Calculations on Pt(cyclo[CCHCHCHCH])(CH3)3 adsorbed on Si-terminated PtSi(011) (axes b < a < c) with rev-vdW-DF2 yield a shortest bond from adsorbate Pt to surface Si of 2.39 Å, a shortest bond from adsorbate C to surface Si of 1.81 Å, a longest Pt-C bond length within the adsorbate of 2.48 Å and a longest C-C bond length within the adsorbate of 1.46 Å.